DFT results

Ti2Mo in I4/mmm, no. 139 / LDA (remark: doubtful: it includes the strain energy of another functional's geometry) / formation enthalpy: -0.05 eV per atom
zirconium tungstate in P-3m1, no. 164 / rev-vdW-DF2 / formation enthalpy: -2.59 eV per atom
TiCrAlC in P-6m2 / MACE-MPA-0 (machine-learned potential) / formation enthalpy: -0.45 eV per atom
InB4N4P in R3m, no. 160 / MACE-MPA-0 (machine-learned potential) (remark: doubtful: it relaxed to a cell whose proportions differ from the given one's by over 8%) / formation enthalpy: -0.25 eV per atom
La3Ni2IrZn3 in P-6, no. 174 / LAK (remark: doubtful: it includes the strain energy of another functional's geometry) / formation enthalpy: -0.44 eV per atom
Mn2ZnC in P6_3/mmc, no. 194 / MS-PBEl (remark: doubtful: it includes the strain energy of another functional's geometry) / formation enthalpy: -0.04 eV per atom
Co5Se8 in F-43m, no. 216 / r2SCAN+rVV10 / formation enthalpy: -0.31 eV per atom
CsKNaP in P-3m1 / r2SCAN / formation enthalpy: -0.39 eV per atom
TeSeO4 in Ima2, no. 46 / HSE06 / formation enthalpy: -0.86 eV per atom
Zr4RuOs3Fe4Sn4 in P-43m, no. 215 / PBEsol / formation enthalpy: -0.30 eV per atom
NbRh2Al in P4/mmm, no. 123 / PET-OMat-S (machine-learned potential) / formation enthalpy: -0.76 eV per atom
HgSb2S2Cl2 in C2/m / r2SCAN / formation enthalpy: -0.51 eV per atom